With r2SCAN meta-GGA, we obtain for the Lu-Cu pair (Lu_{Hf}–Cuᵢ) in m-HfO₂ (lowest formation energy configuration for each q) (remark: not checked against measurements) a relaxation volume of the defect with charge +1, electron chemical potential at the VBM of 11.6 Å^3 and a relaxation volume in charge state +1 with the Fermi level at the conduction band minimum of 12.4 Å^3.

With PBEsol ΔSCF on r2SCAN+rVV10 geometries, we obtain for a C atom (in a molecule with no bond to the surface; bonded to 3 H and N; one of 4 alike) of intact adsorbed Hf(NEtMe)4 on α-cristobalite SiO₂(101) with OSiMe3 and OH coverages of 2.4 and 2.4 nm⁻² (surface coverage 0.61 nm⁻²) (remark: its lab check passed, but had no case like this; one of several forms of this termination) a C 1s core ionization energy (relative to the vacuum level of the surface with no adsorbate, calibrated using one experimental peak) of 289.88 eV.